Calculated properties

V2AlC (P63/mmc), Pd migration by the vacancy mechanism, on Al's site, paired with a vacancy of Al
functional: PBEsol on r2SCAN geometries
remark: the same calculation in r2SCAN missed its lab check; diffusion in real samples may be far faster
activation energy of diffusion with equilibrium vacancies (against bulk Al): 3.97 eV

OsAl (Pm3̄m), Ca diffusion via vacancies, Al-substitutional, in a pair with V_Al, rich limits at Δμ_i = 0 or zero vacancy formation energy, whichever is reached first, without other compounds
functional: r2SCAN
remark: this method missed its lab check; an upper bound; diffusion in real samples may be far faster
activation energy of diffusion with equilibrium vacancies (Os-rich): 5.99 eV
activation energy of diffusion with equilibrium vacancies (Al-rich): 6.87 eV

Ta2AlC (P63/mmc), Na migration by the vacancy mechanism, on Al's site, paired with a vacancy of Al
functional: optB86b-vdW on r2SCAN geometries
remark: the same calculation in r2SCAN missed its lab check; diffusion in real samples may be far faster
activation energy of diffusion with equilibrium vacancies (against bulk Al): 3.86 eV

HfN (Fm3̄m), Fe diffusion via vacancies, N-substitutional, in a pair with V_N, rich limits at Δμ_i = 0 or zero vacancy formation energy, whichever is reached first, without other compounds
functional: optB86b-vdW on r2SCAN geometries
remark: the same calculation in r2SCAN missed its lab check; diffusion in real samples may be far faster
activation energy of diffusion with equilibrium vacancies (Hf-rich): 2.66 eV
activation energy of diffusion with equilibrium vacancies (N-rich): 4.32 eV